Computed values

When a neutral Ga vacancy (site 5 of 5) in Ga5Al2As6Sb (R3m) (42-atom cell) is calculated with r2SCAN (remark: doubtful), the net spin moment of the cell is 0.250 μB and the largest spin moment on one atom is 0.048 μB. We ran PBEsol on neutral In on the As site (In$_\text{As}$) (site 1 of 5) in In$_4$Al$_2$As$_5$Sb (P3m1) (supercell size: 36 atoms) (remark: doubtful: the moment doesn't fit the electron count, so bands are partly filled on this k-mesh) and found that its net spin moment of the cell is 0.782 μB and its largest spin moment on one atom is 0.106 μB. We ran SCAN+rVV10 on Zn substituting for V in Sr3V2O8 (R-3m) (1 in 4) and found that its net spin moment of the cell is 3 μB and its largest spin moment on one atom is 0.607 μB. When a substitutional Mn impurity at the Sb site (Mn$_\text{Sb}$) in Pt$_2$SbSe$_3$ (P$\bar{3}$) (site fraction 1/6) is calculated with HSE06, the net spin moment of the cell is 4.425 μB and the largest spin moment on one atom is 4.535 μB. We ran DD-RSH-CAM on a substitutional Fe impurity at the Mo site (Fe$_\text{Mo}$) (next to 3 S and 3 Se) in MoSSe (P3m1) (site fraction 1/12) and found that its net spin moment of the cell is 2 μB and its largest spin moment on one atom is 3.691 μB. When a substitutional Sb impurity at the Ag site (Sb$_\text{Ag}$) in delafossite silver gallium oxide (R$\bar{3}$m) (site fraction 1/7) is calculated with r2SCAN, the net spin moment of the cell is 1.996 μB and the largest spin moment on one atom is 0.443 μB. When Bi substituting for S (site 1 of 2) in InPS2Se2 (P1) (1 in 12) is calculated with r2SCAN+D3(BJ), the net spin moment of the cell is 1 μB and the largest spin moment on one atom is 0.310 μB. When a substitutional Ni impurity at the Cu site (Ni$_\text{Cu}$) in Sr$_2$CuCrO$_3$S (P4/nmm) (dopant: Ni, 12.5%) is calculated with PBEsol, the net spin moment of the cell is 23 μB and the largest spin moment on one atom is 2.278 μB. We ran mTASK on a neutral Si-site vacancy (V$_\text{Si}$) in K$_2$Mg$_2$Si$_2$O$_7$ (P$\bar{3}$1m) (supercell size: 39 atoms) and found that its net spin moment of the cell is 4 μB and its largest spin moment on one atom is 0.840 μB. We ran r2SCAN+D3(BJ)-ATM on a neutral Hf-site vacancy (V$_\text{Hf}$) (site 1 of 4) in ordered Hf$_{0.8}$Zr$_{0.2}$S$_{0.2}$Se$_{1.8}$ (P3m1) (supercell size: 45 atoms) (remark: doubtful: the moment doesn't fit the electron count, so bands are partly filled on this k-mesh) and found that its net spin moment of the cell is 2.25 μB and its largest spin moment on one atom is 0.299 μB. We ran WC on a neutral Li-on-Cd antisite in RbLiCdS2 (I-4m2) (25-atom cell) (remark: doubtful) and found that its net spin moment of the cell is 0.000 μB and its largest spin moment on one atom is 0.000 μB. We ran r2SCAN-L on a substitutional Fe impurity at the Ni site (Fe$_\text{Ni}$) in cubic rubidium nickel fluoride (site fraction 1/6) (remark: doubtful: the run may have ended in a false, metastable or unconverged electronic or spin state) and found that its net spin moment of the cell is 2.012 μB and its largest spin moment on one atom is 3.573 μB.